Computed values

crystal & space group & theory & CIELAB lightness L* & CIELAB a* & CIELAB b* & CIELAB chroma C* \\
\hline
ScTe$_{2}$ & Cmcm & r²SCAN+rVV10 & 70 & -1 & 6 & 6 \\
LaNiCu$_{2}$Al$_{4}$ & R-3m & r²SCAN & 77 & -1 & 1 & 1 \\
NaHf$_{2}$Te$_{4}$ & P2/m & r²SCAN+rVV10 & 61 & 8 & 17 & 18 \\
Hf$_{3}$MnCo$_{2}$ & P4/mmm & r²SCAN & 75 & 0.00 & -4 & 4 \\